Calculations on the O–P complex (O_i–P_Si) in β-silicon nitride (charge 0, spin 1/2, about Cs symmetry, nucleus: N with 3 Si at 1.73 Å, 2.8 Å from the atom with the most spin, mean of 2 alike) with HSE yield a spin-up minus spin-down p occupation in the atom's PAW sphere of 0.012 electrons.
With HSE, we obtain for N at the O position (N_O) in low quartz (silica) (charge +1, spin 1, about C1 symmetry, nucleus: O with 2 Si at 1.59 to 1.63 Å, 2.57 Å from the atom with the most spin) (remark: HSE06, which gave the structure, may spread the hole too far) a spin-up minus spin-down p occupation in the atom's PAW sphere of 0.043 electrons.
With HSE, we obtain for a native O interstitial (O_i) in polar orthorhombic hafnium oxide [Pca21, #29] (charge -1, spin 1/2, about C1 symmetry, nucleus: O with 3 Hf at 2.05 to 2.14 Å, 2.48 Å from the atom with the most spin) (remark: this charge is never the stable one; the electron may be partly the host's own) a spin-up minus spin-down p occupation in the atom's PAW sphere of 0.025 electrons.